DFT results

Task: estimate the hybrid DFT (HSE06) result for an Au dopant on a Ga site in zinc-blende AsGa (charge 0, spin 1, about C3v symmetry, nucleus: As with 3 Ga at 2.42 to 2.43 Å and 1 Au at 2.47 Å, 2.47 Å from the atom with the most spin) (remark: the ground state is unsure; sensitive to the k-mesh; rough, as it's sensitive to the k-mesh; the isotropic part lacks core polarization; in a test radical the isotropic part was over 25% off the all-electron value).
Answer: ⁷⁵As principal hyperfine coupling constant of smallest magnitude -18.6 MHz, ⁷⁵As principal hyperfine coupling constant of intermediate magnitude -18.6 MHz and ⁷⁵As hyperfine principal component Azz (largest in magnitude) -34.3 MHz